| Formula | Symmetry | System | Method | Remark | Diffusion activation energy at constant vacancy concentration [eV] |
|---|---|---|---|---|---|
| Ti5Si3 | P6_3/mcm, No. 193 | vacancy-assisted Au migration, on Ti's site, paired with a vacancy of Ti | optB86b-vdW on r2SCAN geometries | the same calculation in r2SCAN missed its lab check | 2.39 |
| HfC | Fm-3m, No. 225 | vacancy-assisted Cu migration, on C's site, paired with a vacancy of C | PBEsol on r2SCAN geometries | the same calculation in r2SCAN missed its lab check | 3.19 |
| TaB2 | P6/mmm | Al migration by the vacancy mechanism, on Ta's site, paired with a vacancy of Ta | optB86b-vdW on r2SCAN geometries | the same calculation in r2SCAN missed its lab check | 5.02 |
| TaC | Fm-3m | Ti migration by the vacancy mechanism, on Ta's site, paired with a vacancy of Ta | r2SCAN | this method missed its lab check | 5.45 |
| WSi2 | I4/mmm | Ni migration by the vacancy mechanism, on W's site, paired with a vacancy of W | r2SCAN | this method missed its lab check; may not be converged with the cell's size; an upper bound | 6.58 |
| NiSi | Pnma, No. 62 | vacancy-assisted Au migration, on Si's site, paired with a vacancy of Si, axes b < a < c | r2SCAN | this method missed its lab check | 1.40 |
| MoC | P-6m2, No. 187 | vacancy-assisted Ru migration, on C's site, paired with a vacancy of C | optB86b-vdW on r2SCAN geometries | the same calculation in r2SCAN missed its lab check; may not be converged with the cell's size; an upper bound | 1.60 |
| ZrN | Fm-3m, No. 225 | vacancy-assisted Mn migration, on N's site, paired with a vacancy of N | optB86b-vdW on r2SCAN geometries | the same calculation in r2SCAN missed its lab check | 2.44 |